First-principles data

the aqueous cleavage of the Si-O bond of SiF3-OSiF3 (a cluster model of SiO2) by HF with H3O⁺, 3 further explicit waters, etchant at 1 mol/L, its parts already together, associative path by LC-ωPBE-D3(BJ)/SMD//B3LYP-D4 (remark: this method missed its lab check) -> Gibbs energy change ΔG for forming the prereaction complex from the separated reactants at 25 °C 38.6 kJ/mol, relative free energy ΔG of the adduct IM1 at 25 °C (separated reactants taken as zero) 20.1 kJ/mol, ΔG‡(TS2) with respect to the separated reactants for Si–O bond formation at 25 °C 31.6 kJ/mol, second-intermediate free energy referenced to the free reactants (adduct, 25 °C) 20.5 kJ/mol, free energy of the H-transfer transition state TS3 relative to the isolated reactants at 25 °C 36.9 kJ/mol, G$_{rel}$ of the 3rd intermediate (adduct, T = 25 °C, zero at isolated reactants) 29.6 kJ/mol
polar Pca2₁ Hf$_{0.5}$Zr$_{0.5}$O$_{2}$ containing Bi on 18.8% of cation sites together with compensating O-site vacancies on 4.69% of O sites, σ = 0, single SQS configuration, Hf$_{13}$Zr$_{13}$Bi$_{6}$O$_{61}$ by PBEsol (remark: not checked against measurements) -> a-axis lattice parameter 5.297 Å, cell parameter b 5.121 Å, cell parameter c 5.149 Å
w-GaN:B with B at 16.7% of cation sites, single-domain (0001) epitaxial film, 0% biaxial strain, alloy modeled by one Ga$_{40}$B$_{8}$N$_{48}$ SQS by PBEsol (remark: not checked against measurements) -> piezoelectric modulus e$_{31}$ -0.43 C/m2, piezoelectric modulus e$_{15}$ -0.24 C/m2, piezoelectric modulus e$_{31}$,f of a laterally clamped film -0.34 C/m2
the gas-phase abstraction SiCl4 + CH3 → SiCl3 + CH3Cl by CCSD(T)//ωB97X-D3(BJ) -> ΔH of reaction at 298 K 111.3 kJ/mol